First-principles data

Compound  Space group  Case  observed  Functional  Remark  Result
HfSnSSe3  P3m1  Br substituting for S, 1 in 4  -  r2SCAN+rVV10  doubtful: it includes the strain energy of another functional's geometry  substitution energy -0.05 eV
RuAs4  P21/c  (010) surface, 10.2 Å film  -  r2SCAN+rVV10  doubtful: it includes the strain energy of another functional's geometry  surface energy 1.51 J/m2
orthorhombic ZnSiN2  Pna21  (100) surface, film thickness 7.9 Å  -  HSE06@PBE  -  ionization potential 6.56 eV
Ge2Sb4Se3Te5  Cm  -  -  r²SCAN  -  hole mass (harmonic mean over directions) 1.584 m_e
CuAu-ordered InGaP2  -  -  -  PBEsol+D3  -  volume 22.5 Å³/atom
orthorhombic SiSn  Pmm2  (100) surface, H-terminated 6.3 Å slab  -  PBEsol  -  calculated band gap 1.32 eV
Sc2Ni2Sn  P4/mbm  (100) surface, 10.7 Å film  -  PBE  -  mean distance to the nearest neighbour 2.597 Å; distance between the film's outermost nuclei 9.158 Å; shortest distance between two atoms 2.481 Å
trigonal InGaAsSb  P3m1  As-site S, 1 in every 9 substituted  -  PBE  -  density of states within about 0.4 eV of the Fermi level 0.142 states/eV per atom
rhombohedral TiPS3  R-3  -  -  PBE+D3(BJ)  -  volume 18.1 Å³/atom
trigonal Mo2S2TeSe  P3m1  neutral Mo-on-Se antisite defect (site 2 of 2), 36-atom supercell  -  rev-vdW-DF2  -  mean outward shift of the defect site's first shell of neighbours -0.117 Å; largest shift of a host atom 0.119 Å
TiSnS2Se2  Cm  sheet, 2 layers  -  LDA  doubtful  work function 5.98 eV
trigonal HgTl2C2  P-3m1  Hg-site Au, 25% Au doping  -  WC  -  density of states within about 0.4 eV of the Fermi level 0.527 states/eV per atom
tetragonal HfZrGe2O8  I-4  -  -  revPBE  -  electron effective mass 0.74 m_e
In2TeSe  P63mc  Pb substituting for In (next to 1 In and 3 Te), 1 in 16  -  HSE06  doubtful  net spin moment of the cell 0.000 μB; largest spin moment on one atom 0.000 μB
cubic GaSb  -  (110) surface, film thickness 13.2 Å  -  PBE+rVV10L  doubtful: it includes the strain energy of another functional's geometry  surface energy 0.58 J/m2
rhombohedral Ti5Co  R-3m  -  -  PET-OMat-S (machine-learned potential)  -  shear modulus (Hill average) 55.73 GPa; Young's modulus (Hill average) 144.7 GPa; highest zone-centre vibration of the computed cell 364.8 cm⁻¹; Poisson's ratio (Hill average) 0.298; longitudinal speed of sound in a polycrystal 6.144 km/s; transverse speed of sound in a polycrystal 3.293 km/s
orthorhombic BaSrHf2O6  Imm2  -  -  r²SCAN  -  lattice constant a 5.855 Å; lattice constant b 8.244 Å; lattice constant c 5.864 Å
orthorhombic Sb2Se3  Pnma  atomically thin sheet, 2 monolayers  -  PBE+D3(BJ)  -  electron effective mass 0.19 m_e
trigonal NaCuCl2  P3m1  -  -  HSE06  -  calculated band gap 2.81 eV
tetragonal ZnSe  P4/nmm  atomically thin sheet, 4 monolayers  ZnSe (F-43m): ionisation energy = 6.82 eV (vacuum-cleaved surface)  PBE+D3  -  ionization potential 5.68 eV
zinc-blende GaP  -  (110) surface, film thickness 7.8 Å  ionisation energy = 5.98 eV (single crystal, (110) face, 1x1 surface)  HSE06  -  ionization potential 5.83 eV
trigonal YScAlN3  P3m1  -  -  PBE  -  hole mass (harmonic mean over directions) 0.430 m_e; shear modulus (Hill average) 109.7 GPa; Young's modulus (Hill average) 275.8 GPa; elastic constant C11 348.8 GPa; elastic constant C12 126.5 GPa
PbHgS2  R3m  -  -  rev-vdW-DF2  -  calculated widest gap near the Fermi level 0.816 eV; calculated gap between filled and empty levels 0.816 eV
rhombohedral HgZnS2  R3m  neutral vacant Hg site (site 1 of 2), 32-atom supercell  -  PBE  -  mean outward shift of the defect site's first shell of neighbours -0.221 Å; largest shift of a host atom 0.249 Å